Computed values

[r²SCAN] CaEu2(BO3)2 [C2/m]: E_VBM − E_VBM(opposite spin) = 4.06 eV, conduction band edge splitting ΔE_c between spin channels = 0.45 eV
[r²SCAN+U] Pu₃NaRb₄O₈ [C2/m, #12]: E_VBM − E_VBM(opposite spin) = 2.59 eV, conduction band edge splitting ΔE_c between spin channels = 1.40 eV
[r²SCAN] PuCuBaS₃ [Cmcm, #63]: E_VBM − E_VBM(opposite spin) = 1.16 eV, conduction band edge splitting ΔE_c between spin channels = 0.37 eV
[r²SCAN+U] V₇Ba₈O₂₂ [C2/m, #12]: E_VBM − E_VBM(opposite spin) = 2.21 eV, conduction band edge splitting ΔE_c between spin channels = 0.42 eV
[r²SCAN+U] HfNpSrO₆ [P-31c, #163]: E_VBM − E_VBM(opposite spin) = 0.28 eV, conduction band edge splitting ΔE_c between spin channels = 0.13 eV
[r²SCAN+U] MnBaCsO₄ [Pnma, #62]: E_VBM − E_VBM(opposite spin) = 1.27 eV, conduction band edge splitting ΔE_c between spin channels = 0.84 eV
[r²SCAN] Gd11Y5O24 [C2]: E_VBM − E_VBM(opposite spin) = 0.02 eV, conduction band edge splitting ΔE_c between spin channels = 0.02 eV
[r²SCAN+U+rVV10] MoFr₃Cl₆ [P-31c, #163]: E_VBM − E_VBM(opposite spin) = 0.87 eV, conduction band edge splitting ΔE_c between spin channels = 0.38 eV
[r²SCAN+U+rVV10] Cr₂O₂ClF [Pmm2, #25]: E_VBM − E_VBM(opposite spin) = 1.41 eV, conduction band edge splitting ΔE_c between spin channels = 0.68 eV
[r²SCAN+rVV10] C₂₄H₂₄MnN₂O₈ [P-1, #2]: E_VBM − E_VBM(opposite spin) = 1.77 eV, conduction band edge splitting ΔE_c between spin channels = 0.01 eV
[r²SCAN] RbNaTcF6 [P-31c]: E_VBM − E_VBM(opposite spin) = 2.82 eV, conduction band edge splitting ΔE_c between spin channels = 1.38 eV
[r²SCAN+U+rVV10] TiRbCs₂Br₆ [Pmmn, #59]: E_VBM − E_VBM(opposite spin) = 1.10 eV, conduction band edge splitting ΔE_c between spin channels = 0.66 eV